Computed values

PbSnSSe in R3m | PET-OMAD-S (machine-learned potential) | C44: 44.65 GPa | isotropic Poisson ratio (VRH): 0.298 | longitudinal sound speed in the polycrystalline material: 3.498 km/s | polycrystalline transverse sound velocity: 1.877 km/s | Debye temperature derived from elastic moduli: 210.7 K
Co2WCrO8 in P2 | SevenNet-l3i5 (machine-learned potential) | volume per atom: 9.8 Å3/atom
ordered Sn₀.₇₅Ge₀.₂₅O₂ in Cmmm | DFT (PBE) | volume per atom: 11.9 Å3/atom
MnBaSO₂ in P4/mmm, lattice fixed to that of SrMnSO₂ | DFT (PBE) | largest local magnetic moment (spin contribution): 2.606 μ_B
InBPSb in P3m1 | DFT (PBE) (remark: without LO-TO splitting) | ω_max(Γ): 641 cm⁻¹
Co₂NiSi₆ in Immm | LAK | density of states within about 0.2 eV of the Fermi energy: 0.221 states/eV per atom
Ni2InVO6 in R3 | DFT (r2SCAN) | net magnetization: 0.00 μ_B/atom
MgCdZn2O4 in P3m1, +2.25% biaxial strain in the (0001) plane | PBE0@PBE | computed smallest direct gap: 2.177 eV
Ba2OTe in R-3m, -0.75% biaxial strain in the (11-20) plane | DFT (PBE) | computed band gap Eg: 1.01 eV [observed: unstrained Ba2OTe (P4/nmm): optical gap = 3.0 eV (approximate value)]
Sc₂YLaO₆ in Pm | SCAN (remark: doubtful) | me*: 1.10 m_0
V₇Ta₃P₆ in P-62m | DFT (PBE) | E_f: -0.78 eV per atom
InAuNiZr₂ in Cmmm, strained +3.6% in shear between [001] and [010] | DFT (PBEsol) | mean distance to the closest neighbouring atom: 2.657 Å | smallest first-neighbour distance of indium: 2.866 Å | maximum first-shell bond length around indium: 3.375 Å
SnGe in P63mc, at 1 GPa | DFT (r2SCAN) | electronic density of states at the Fermi level N(EF): 0.008 states/eV per atom
ordered In₀.₅Al₀.₅As₀.₅Sb₀.₅ in R3m | revPBE | volume per atom: 30.3 Å3/atom
rutile SnO2 in P42/mnm | GW (G0W0@PBE) | computed smallest direct gap: 2.428 eV [observed: band gap = 3.7 eV (rutile, 0 K)]
MnAuRb₂Cl₆ in P-3m1 | DFT (PBEsol) | density of states within about 0.2 eV of the Fermi energy: 0.492 states/eV per atom | spin polarization around the Fermi energy: 68.76 % | largest local magnetic moment (spin contribution): 3.965 μ_B
AuHf₂ in I4/mmm | DFT (PBEsol) (remark: doubtful) | (ρλ)_c: 20.75 10⁻¹⁶ Ω m²
Zn₂CdS₃ in P3m1 | SevenNet-l3i5 (machine-learned potential) | bulk modulus B0: 63 GPa
HfZr3N4 in P4/mmm, +2.4% biaxial strain in the (001) plane, other dimensions held | PET-MAD-S 1.6 (machine-learned potential) | E(ε) − E(0): 22.22 meV per atom | mean biaxial stress (tension positive): 11.57 GPa
PbLiSi in P6₃/mmc | MACE-MPA-0 (machine-learned potential) | volume per atom: 21.7 Å3/atom
MnPbCl₂I₂, nanosheet, under an in-plane biaxial strain of +2.4% | DFT (PBEsol) | electron affinity χ: 4.08 eV
B₄AlNP₄ in R3m | GFN1-xTB (tight binding) | volume per atom: 12.0 Å3/atom
Cu₃YLa₂O₆ in C2/m | PBE+U | volume per atom: 17.6 Å3/atom
HgCd₂S₂Se in Cm | Stillinger-Weber (force field) (remark: without LO-TO splitting) | ω_max(Γ): 365 cm⁻¹